{"compound": "Cu2NiSiO5", "space_group": "C2/m", "method": "r2SCAN", "remark": "doubtful", "DOS near EF (about ±0.4 eV) [states/eV per atom]": 0.275, "spin polarization near EF [%]": 7.68}
{"compound": "tetragonal Ir4Rh4Zn4Al3In", "space_group": "P-42m, No. 111", "method": "PBEsol", "remark": "doubtful", "DOS near EF (about ±0.4 eV) [states/eV per atom]": 0.329}
{"compound": "trigonal BaV2CoO8", "space_group": "P-3, No. 147", "method": "LDA", "DOS near EF (about ±0.4 eV) [states/eV per atom]": 0.410, "spin polarization near EF [%]": -57.74, "largest local magnetic moment (spin contribution) [μ_B]": 0.689}
{"compound": "trigonal SnGe14C", "space_group": "P3m1, No. 156", "method": "GFN1-xTB (tight binding)", "DOS near EF (about ±0.4 eV) [states/eV per atom]": 0.138}
{"compound": "cubic Ni3Pb", "space_group": "Pm-3m, No. 221", "method": "r²SCAN+rVV10", "remark": "doubtful: the average over energy may be far from the value at the Fermi level itself, and can even change the other way", "DOS near EF (about ±0.4 eV) [states/eV per atom]": 0.825}
{"compound": "monoclinic TiSnS2Se2", "space_group": "C2/m, No. 12", "method": "optB88-vdW", "DOS near EF (about ±0.4 eV) [states/eV per atom]": 0.339}
{"compound": "monoclinic Ta3W2Mo", "space_group": "Pm, No. 6", "system": "V_Ta⁰ center (next to 4 Mo, 4 Ta and 6 W), 36-atom simulation cell", "method": "r²SCAN+D3(BJ)+SOC", "DOS near EF (about ±0.4 eV) [states/eV per atom]": 0.748}
{"compound": "tetragonal TiCuAl4", "space_group": "I4/mmm, No. 139", "system": "Ge_Al center, dopant: Ge, 25%", "method": "MS2", "DOS near EF (about ±0.4 eV) [states/eV per atom]": 0.471}
{"compound": "A15-type V3Ge", "system": "Na_Ge center, 1 out of 8", "method": "optPBE-vdW", "DOS near EF (about ±0.4 eV) [states/eV per atom]": 1.262}
{"compound": "tetragonal TaRu2RhAl2", "space_group": "P4mm, No. 99", "method": "AM05", "DOS near EF (about ±0.4 eV) [states/eV per atom]": 0.434}
{"compound": "rhombohedral Mn2TiCrTe6", "space_group": "R3, No. 146", "method": "HISS", "DOS near EF (about ±0.4 eV) [states/eV per atom]": 0.374, "spin polarization near EF [%]": 21.51, "largest local magnetic moment (spin contribution) [μ_B]": 4.617}
{"compound": "L12 Fe3Pt", "space_group": "Pm-3m, No. 221", "system": "Sb_Pt center, 1 out of 8", "method": "HISS", "remark": "doubtful: the cells may be in different spin or electronic states, so their differences needn't come from the stated change", "DOS near EF (about ±0.4 eV) [states/eV per atom]": 0.185, "spin polarization near EF [%]": -1.94, "net spin magnetization integrated over the cell [μ_B]": 75.96, "largest local magnetic moment (spin contribution) [μ_B]": 3.231}
{"compound": "Fe4Co2PtNi9", "space_group": "Pmmm", "system": "Ga substituting for Ni (site 2 of 5), 11.1% Ga", "method": "PBEsol+SOC", "DOS near EF (about ±0.4 eV) [states/eV per atom]": 0.950, "net spin magnetization integrated over the cell [μ_B]": 19, "largest local magnetic moment (spin contribution) [μ_B]": 2.885, "maximum absolute local orbital moment [μ_B]": 0.073}
{"compound": "NiAs-type SnCu", "space_group": "P63/mmc", "system": "Ni substituting for Cu, 1 in 16", "method": "PBEsol", "DOS near EF (about ±0.4 eV) [states/eV per atom]": 0.301}
{"compound": "trigonal Ni3Au2CuSn6", "space_group": "P-31m, No. 162", "method": "vdW-DF-C09", "DOS near EF (about ±0.4 eV) [states/eV per atom]": 0.440}
{"compound": "hexagonal Mn3Sn", "space_group": "P6_3/mmc, No. 194", "system": "Cd_Sn center, 1 out of 6", "method": "AM05", "DOS near EF (about ±0.4 eV) [states/eV per atom]": 1.418, "spin polarization near EF [%]": 37.83, "net spin magnetization integrated over the cell [μ_B]": 28.04, "largest local magnetic moment (spin contribution) [μ_B]": 1.610}
{"compound": "orthorhombic IrRh3", "space_group": "Pmmm, No. 47", "system": "Rh_Ir⁰ center, 32-atom simulation cell", "method": "PBEsol", "DOS near EF (about ±0.4 eV) [states/eV per atom]": 1.228}
{"compound": "trigonal Co2Al2Ge", "space_group": "P-3m1, No. 164", "method": "r²SCAN+rVV10", "DOS near EF (about ±0.4 eV) [states/eV per atom]": 0.587}
{"compound": "monoclinic RhCoRu2Ni2", "space_group": "Cm, No. 8", "method": "r2SCAN", "DOS near EF (about ±0.4 eV) [states/eV per atom]": 1.165, "spin polarization near EF [%]": -10.41, "largest local magnetic moment (spin contribution) [μ_B]": 2.032}
{"compound": "Sr4Mg3Al", "space_group": "P4/mmm", "method": "HSE12", "DOS near EF (about ±0.4 eV) [states/eV per atom]": 0.606}
{"compound": "HfTiCu2Ge4", "space_group": "P4mm", "system": "W substituting for Ti, 1 in 4", "method": "MVS", "DOS near EF (about ±0.4 eV) [states/eV per atom]": 0.282}
{"compound": "Ba2ScHfO6", "space_group": "Fm-3m", "system": "neutral O vacancy, 30-atom cell", "method": "r2SCAN", "DOS near EF (about ±0.4 eV) [states/eV per atom]": 0.477}
{"compound": "Th3P4-type Pa3As4", "system": "Sb_As center, 1 out of 16", "method": "HISS", "DOS near EF (about ±0.4 eV) [states/eV per atom]": 0.841}
{"compound": "trigonal Ti2Pt3S5Se5", "space_group": "P3m1, No. 156", "system": "S_Ti⁰ center (next to 6 S), 45-atom simulation cell", "method": "HSE06+D3(BJ)", "remark": "doubtful: the average over energy may be far from the value at the Fermi level itself, and can even change the other way", "DOS near EF (about ±0.4 eV) [states/eV per atom]": 0.100}